Simulation summary

Formula & Case & Theory & Remark & Result \\
\hline
F-43m GaAs with [Al_Ga] = 1.4×10²¹ cm⁻³ (6.25% of Ga sites) & periodic array of neutral dopants, at the undoped r2SCAN lattice, no spin-orbit coupling & HSE06 on r2SCAN geometries & not checked against measurements & dopant-induced VB edge shift (host-core reference) -0.030 eV; retained spectral weight at the valence band maximum (VBM) 99 %; Al character of the VBM 0.9 %; ΔEC on doping (host-core aligned) 0.062 eV; conduction-band-edge spectral weight after doping 99 %; Al character of the CBM 1.5 % \\
polar orthorhombic ZrO2 (space group 29) with cation-site Mg at 3.12% and compensating O vacancies on 1.56% of the O sublattice & (111) film at +3% biaxial strain, one quasi-random Zr31MgO63 cell & LDA & not checked against measurements; the polar phase is strongly distorted & calculated energy gap (counting any defect levels) 3.7 eV \\
reaction Co(Me-amd)2(g) + 4 SiH3Cl(g) → CoSi2(s) + HMe-amd(g) + CH3NCNCH3(g) + 2 SiCl2(g) + 1/2 C2H4(g) + 6 H2(g) & HMe-amd: N,N'-dimethylacetamidine, Me-amd: N,N'-dimethylacetamidinate & ωB97M(2) with measured sublimation enthalpies and rev-vdW-DF2's formation energy of the solid & the same calculation in ωB97M-V missed its lab check & 298 K reaction enthalpy 1.88 eV \\
dissociation of an isolated GeHF2Cl molecule into GeHF2 and Cl⁻ upon capture of a free electron & - & r2SCAN-D4//ωB97X-D3(BJ) & not checked against measurements & thermochemical threshold at 0 K 0.48 eV \\